CaLa23V7BO48 [Pm]
functional: HSE
crystal density: 5.76 g cm⁻³
decomposition energy (negative if stable): 66 meV/atom

BaMg2Bi2 [R-3m]
functional: HSE06+D3
heat of formation: -0.66 eV/atom

Y8AlSi2O16(AsO4) [P1]
functional: HSE
calculated electronic band gap: 5.68 eV

HfMnIr2 [Fm-3m], elements: metals
functional: r²SCAN
lowest antisite pair formation energy: 0.62 eV

Pd2MnIn [Fm-3m]
functional: r²SCAN
heat of formation: -0.56 eV/atom

Rh5AgIn6 [Pmmm], (001) surface plane
functional: r2SCAN+rVV10
surface energy per unit area: 1.05 J/m^2

magnesium titanate (MgTiO3) [Ibca]
functional: HSE
calculated electronic band gap: 4.19 eV
observed: MgTiO3 (R-3): band gap = 3.7 eV (298 K)

KSr2NClF [P3m1]
functional: HSEsol
mean atomic volume: 21.1 Å³/atom

Cd14GeTe16 [I-42m], (110) surface plane
functional: r2SCAN+rVV10
surface energy per unit area: 0.39 J/m^2

MoTeO6 [R-3]
functional: r2SCAN+U
bulk modulus B: 80 GPa

FeNi2Zn [I4/mmm]
functional: r²SCAN
largest local moment: 3.11 μ_B
saturation magnetisation μ_0M_s: 1.05 T
abs((N_↑ − N_↓)/(N_↑ + N_↓)) at EF: 4 %
energy by which FM order is favored over the best competing order: 71 meV per magnetic atom

PdTi4Te8 [C2/m], (001) surface
functional: the study of adsorption in BEEF-vdW (on RPBE's structures)
Bayesian error estimate σ for the adsorption energy of chlorine (BEEF-vdW): 0.15 eV

Cu2InO4 [I4_1/a], (110) surface plane
functional: r2SCAN+U+rVV10
remark: may be polar
surface energy per unit area: 1.71 J/m^2

GaAl2N3 [Cmc2_1], C_N
functional: the study of a defect (r2SCAN+rVV10, against HSE06's band edges)
formation energy of the defect with the Fermi level at mid-gap, under growth conditions that favour it: 2.37 eV

NiAg6Al2 [I4/mmm]
functional: r²SCAN
crystal density: 8.90 g cm⁻³
decomposition energy (negative if stable): 30 meV/atom
cohesive energy: 3.39 eV/atom
density of states at the Fermi energy: 0.25 per eV per atom

inverse perovskite lithium barium hydride
functional: r²SCAN
heat of formation: -0.63 eV/atom

W2Pd [C2/m]
functional: r²SCAN
crystal density: 16.83 g cm⁻³
decomposition energy (negative if stable): 65 meV/atom
cohesive energy: 6.65 eV/atom
density of states at the Fermi energy: 0.58 per eV per atom

tungsten trioxide (WO3) [P2_13], (100) surface plane, on: cation
functional: r2SCAN+U
remark: with the H2O split
E_ads(H2O) on a metal or metalloid ion: -1.20 eV
ΔΔE_ads(H2O − NH3) at a metal/metalloid ion site: 0.38 eV

InTa4Se8 [R3m], (11-20) surface plane
functional: r²SCAN
r²SCAN adsorption energy E_ads of molecularly adsorbed CH4: -0.43 eV

TaSeS [Pnma], (100) surface plane
functional: r2SCAN+rVV10
surface energy per unit area: 0.17 J/m^2

Cs2CuNbTe4 [Fddd]
functional: r2SCAN+rVV10
crystal density: 4.99 g cm⁻³
cohesive energy: 3.63 eV/atom

CuMg4O5 [C2/m]
functional: r2SCAN+U
crystal density: 4.26 g cm⁻³
decomposition energy (negative if stable): 21 meV/atom

Li4GeTeSe3 [Pmn2_1]
functional: HSE
calculated minimum vertical gap between the valence and conduction bands: 2.53 eV
calculated energy gap including spin-orbit interaction: 2.39 eV

LiIr4Al3 [I4/mmm], (114) surface
functional: r2SCAN+rVV10
surface energy per unit area: 2.76 J/m^2

Hg5Cd5Te2S8 [P-4]
functional: HSE
calculated electronic band gap: 0.94 eV

Al2Ge5O13 [P-1]
functional: r2SCAN+rVV10
crystal density: 5.78 g cm⁻³
decomposition energy (negative if stable): 58 meV/atom
cohesive energy: 5.45 eV/atom

NiRh2Bi6 [P2_1/c], (100) surface plane, spin polarization neglected
functional: r²SCAN
E_vac − EF: 4.02 eV

PaCoSn [F-43m]
functional: r2SCANh
heat of formation: -0.39 eV/atom

ordered Sc0.25Al0.75N [Cm], (31-3) surface plane
functional: r2SCAN+rVV10
surface energy per unit area: 2.12 J/m^2

Cs3W2Si2N8 [P-4m2]
functional: r²SCAN
remark: the magnetic order is undecided
net spin moment: 0.06 Bohr magnetons per atom

BaSrZrNbO6 [F-43m]
functional: r²SCAN
net spin moment: 0.00 Bohr magnetons per atom

Y11CuGa20O48 [C2]
functional: r2SCANh
heat of formation: -2.71 eV/atom